{"compound": "silver copper plutonium oxide Ag2CuPuO6", "space_group": "C2/m, No. 12", "method": "r2SCAN+U", "magnetic polarization J [T]": 0.089, "spin polarization at the Fermi level [%]": 89}
{"compound": "FrK2YbP2O8", "space_group": "P-3m1, No. 164", "method": "DFT-r2SCAN", "magnetic polarization J [T]": 0.053}
{"compound": "NaPaI4", "space_group": "C2/m", "method": "r2SCAN+rVV10", "magnetic polarization J [T]": 0.098}
{"compound": "YHg2", "space_group": "P6/mmm", "method": "DFT-r2SCAN", "magnetic polarization J [T]": 0.040, "spin polarization at the Fermi level [%]": 31}
{"compound": "copper zinc ruthenium oxide CuZnRuO4", "space_group": "Imma, No. 74", "method": "r2SCAN+U", "magnetic polarization J [T]": 0.30}
{"compound": "K2Bi2PaS6", "space_group": "C2/m", "method": "r2SCAN+rVV10", "magnetic polarization J [T]": 0.036}
{"compound": "CaAc2IrO6", "space_group": "P21/c", "method": "DFT-r2SCAN", "magnetic polarization J [T]": 0.081}
{"compound": "CoNi14In", "space_group": "Amm2", "method": "DFT-r2SCAN", "magnetic polarization J [T]": 0.72, "spin polarization at the Fermi level [%]": -70}